First-principles data

At the HSE level, a neutral P monovacancy in BaCo₂P₂O₈ (No. 147) (39-atom cell, from the pure elements) shows an E_form of 13.11 eV.
According to GGA-PBEsol, ordered Sr₀.₂Ca₀.₈S (No. 12) has a theoretical lowest direct band-gap energy E_dir of 2.765 eV.
According to r²SCAN, the Pb₄SnS₂Se₃ (112̄0) surface (No. 166) (4.2 Å film) has a theoretical E_g of 1.63 eV.
At the HSE level, a neutral Al vacancy (12-fold site) in ScV4Al8 (I4/mmm) (26-atom cell, from the pure elements) (remark: doubtful: it includes the strain energy of another functional's geometry) shows an E_form of 3.30 eV.
According to GGA-PBEsol, N substituting for O (site 6 of 8) in SnO2 (P1) (6.25% N) has a theoretical width of the largest electronic gap close to E_F of 1.027 eV and a theoretical HOMO-LUMO gap of 1.027 eV. As measured, undoped SnO2 (P42/mnm) has a band gap of 3.5 eV (approximate).
According to r²SCAN, a Pt atom occupying a Fe lattice site in B2 iron monoaluminide (12.5% Pt) (remark: doubtful: the cells may be in different spin or electronic states, so their differences needn't come from the stated change) has a length of lattice vector a of 2.937 Å, an average of the 8 shortest interatomic distances from the doping site of 2.610 Å and a relative change in mean atomic volume of 9.470 %.
At the r²SCAN level, a Zn atom occupying a Pt lattice site in PtAu₃ (No. 25) (1 in 8) shows an electronic density of states near the Fermi level (within about 0.4 eV) of 0.360 states/eV per atom.
According to r²SCAN, Fe substituting for V in Sr3HfV2O9 (P-3m1) (1 in 4) has a length of lattice vector a of 5.572 Å, a unit-cell edge length c of 6.836 Å, an average of the 6 shortest interatomic distances from the doping site of 2.004 Å and a relative change in mean atomic volume of 1.007 %.
According to r²SCAN, a neutral native S interstitial in Hg₂Zn₄S₃Se₃ (No. 1) (24-atom cell, from the pure elements) has an E_form of 1.60 eV.
According to r²SCAN, the (010) surface of GdNbO4 (C2/c) (5.5 Å film) has an E_vac − E_CBM of 3.19 eV.
At the GGA-PBEsol level, a neutral Zn monovacancy (site 1 of 5) in Sr₂Zn₇In (No. 115) (30-atom cell) shows an electronic density of states near the Fermi level (within about 0.4 eV) of 0.491 states/eV per atom.
At the TM level, a nanosheet of TaWReS₆ shows an E_vac − E_CBM of 4.46 eV.